Calculated properties

| Formula | Space group | Method | Incompressibility [GPa] |
|---|---|---|---|
| SrNi2Ga3 | P6/mmm, No. 191 | PET-OMat-S (machine-learned potential) | 82 |